- orthorhombic BaCo₂Ga₂ (Fddd): r²SCAN minimum cobalt–gallium bond distance d_min 2.37 Å, minimum barium–gallium bond distance d_min 3.39 Å
- orthorhombic Na₂TlNbS₄ (Fmm2): r2SCAN+rVV10 minimum niobium–sulfur bond distance d_min 2.27 Å, minimum sodium–sulfur bond distance d_min 2.76 Å, minimum thallium–sulfur bond distance d_min 3.02 Å
- hexagonal RbMgBe₃F₉ (P6̄c2): r²SCAN minimum beryllium–fluorine bond distance d_min 1.53 Å, minimum magnesium–fluorine bond distance d_min 1.98 Å, minimum rubidium–fluorine bond distance d_min 2.84 Å
- monoclinic C₆H₈CdN₁₀S₂ (P2₁/c): r2SCAN+rVV10 minimum nitrogen–hydrogen bond distance d_min 1.02 Å, minimum carbon–hydrogen bond distance d_min 1.08 Å, minimum carbon–nitrogen bond distance d_min 1.18 Å, minimum carbon–sulfur bond distance d_min 1.63 Å, minimum cadmium–nitrogen bond distance d_min 2.28 Å
- monoclinic Ca₃Ag₄Zn₄ (C2/m): r²SCAN minimum silver–zinc bond distance d_min 2.56 Å, minimum calcium–silver bond distance d_min 3.19 Å
- monoclinic CsRhP₂S₇ (C2): r2SCAN+rVV10 minimum phosphorus–sulfur bond distance d_min 2.01 Å, minimum rhodium–sulfur bond distance d_min 2.38 Å, minimum cesium–sulfur bond distance d_min 3.51 Å
- tetragonal Y₂Cu₃Zn₄Al (P4̄m2): r²SCAN minimum copper–zinc bond distance d_min 2.39 Å, minimum zinc–aluminum bond distance d_min 2.50 Å, minimum yttrium–copper bond distance d_min 3.05 Å
- TlInNpBr6 (P42nm): r2SCAN+U minimum neptunium–bromine bond distance d_min 2.77 Å, minimum indium–bromine bond distance d_min 3.17 Å, minimum thallium–bromine bond distance d_min 3.27 Å
- triclinic C₁₀H₈N₂O₇P₂Sn₃ (P1̄): r2SCAN+rVV10 minimum hydrogen–carbon bond distance d_min 1.08 Å, minimum nitrogen–carbon bond distance d_min 1.33 Å, distance between nearest carbon atoms 1.39 Å, minimum phosphorus–oxygen bond distance d_min 1.52 Å, minimum tin–oxygen bond distance d_min 2.09 Å
- rhombohedral Ca₃VBr₈ (R3̄m): r2SCAN+U+rVV10 minimum vanadium–bromine bond distance d_min 2.69 Å, minimum calcium–bromine bond distance d_min 2.85 Å
- rhombohedral AlSiPo (R3̄m): r2SCAN+rVV10 minimum aluminum–silicon bond distance d_min 2.43 Å, minimum aluminum–polonium bond distance d_min 2.73 Å
- hexagonal ordered LaPdSb₀.₅P₀.₅ (P6̄m2): r²SCAN minimum palladium–phosphorus bond distance d_min 2.58 Å, minimum palladium–antimony bond distance d_min 2.58 Å, minimum lanthanum–phosphorus bond distance d_min 3.22 Å
- monoclinic Ba₃ScBi₃ (P2₁/c): r2SCAN+rVV10 minimum scandium–bismuth bond distance d_min 2.87 Å, minimum barium–bismuth bond distance d_min 3.46 Å
- orthorhombic Y₂Zn₅Ga₃ (Ibam): r²SCAN minimum zinc–gallium bond distance d_min 2.39 Å, distance between nearest zinc atoms 2.50 Å, minimum yttrium–gallium bond distance d_min 3.12 Å
- ScSeCl (Pmmn): r2SCAN+rVV10 minimum scandium–chlorine bond distance d_min 2.50 Å, minimum scandium–selenium bond distance d_min 2.68 Å
- monoclinic La₆SnSe₃S₂ (C2/m): r2SCAN+rVV10 minimum lanthanum–sulfur bond distance d_min 2.95 Å, minimum lanthanum–selenium bond distance d_min 3.01 Å, minimum lanthanum–tin bond distance d_min 3.10 Å
- orthorhombic Sr₂GaSi (Amm2): r²SCAN minimum gallium–silicon bond distance d_min 2.58 Å, minimum strontium–silicon bond distance d_min 3.29 Å, minimum strontium–gallium bond distance d_min 3.30 Å
- tetragonal Rb₅LiO₂Te (P4/mmm): r2SCAN+rVV10 minimum lithium–oxygen bond distance d_min 1.77 Å, minimum rubidium–oxygen bond distance d_min 2.81 Å, minimum rubidium–tellurium bond distance d_min 3.71 Å
- cubic NiPtZnAl (F4̄3m): r²SCAN minimum nickel–aluminum bond distance d_min 2.57 Å, minimum nickel–zinc bond distance d_min 2.57 Å, minimum platinum–zinc bond distance d_min 2.57 Å
- tetragonal Sc₂MnRu₅Si₂ (P4/mbm): r²SCAN minimum ruthenium–silicon bond distance d_min 2.34 Å, minimum manganese–ruthenium bond distance d_min 2.61 Å, minimum scandium–silicon bond distance d_min 2.71 Å
- tetragonal LaMg₄ (I4/m): r²SCAN distance between nearest magnesium atoms 2.86 Å, minimum lanthanum–magnesium bond distance d_min 3.39 Å
- rhombohedral Y (R3̄m): r²SCAN distance between nearest yttrium atoms 3.61 Å
- tetragonal Hf₃NbZn₄ (P4/mmm): r²SCAN minimum niobium–zinc bond distance d_min 2.77 Å, minimum hafnium–zinc bond distance d_min 2.83 Å
- orthorhombic ScFeGa₂ (Pnma): r²SCAN minimum iron–gallium bond distance d_min 2.48 Å, distance between nearest gallium atoms 2.55 Å, minimum scandium–gallium bond distance d_min 2.82 Å
- tetragonal Mg₂CuAg (P4/mmm): r²SCAN minimum magnesium–copper bond distance d_min 2.72 Å, minimum magnesium–silver bond distance d_min 2.85 Å
- Ag3VS4 (Pmn21): r²SCAN minimum vanadium–sulfur bond distance d_min 2.15 Å, minimum silver–sulfur bond distance d_min 2.50 Å
- CaLa2Cu (P4mm): r²SCAN minimum lanthanum–copper bond distance d_min 3.09 Å, minimum calcium–copper bond distance d_min 3.15 Å, distance between nearest lanthanum atoms 3.65 Å
- triclinic C₇H₈N₆O₂S (P1̄): r2SCAN+rVV10 minimum hydrogen–nitrogen bond distance d_min 1.02 Å, minimum carbon–hydrogen bond distance d_min 1.08 Å, minimum oxygen–nitrogen bond distance d_min 1.23 Å, minimum carbon–nitrogen bond distance d_min 1.29 Å, minimum carbon–sulfur bond distance d_min 1.74 Å
- triclinic C₉H₆N₂S (P1̄): r2SCAN+rVV10 minimum carbon–hydrogen bond distance d_min 1.08 Å, minimum carbon–nitrogen bond distance d_min 1.16 Å, distance between nearest carbon atoms 1.38 Å, minimum carbon–sulfur bond distance d_min 1.72 Å
- CaMnRuP2 (I-4m2): r²SCAN minimum manganese–phosphorus bond distance d_min 2.36 Å, minimum ruthenium–phosphorus bond distance d_min 2.36 Å, minimum calcium–phosphorus bond distance d_min 3.05 Å
- orthorhombic KCuPu₂S₄ (Cmcm): r²SCAN minimum copper–sulfur bond distance d_min 2.31 Å, minimum plutonium–sulfur bond distance d_min 2.76 Å, minimum potassium–sulfur bond distance d_min 3.18 Å
- rhombohedral Na₂Sn(BO₃)₂ (R3̄): r²SCAN minimum boron–oxygen bond distance d_min 1.38 Å, minimum tin–oxygen bond distance d_min 2.06 Å, minimum sodium–oxygen bond distance d_min 2.30 Å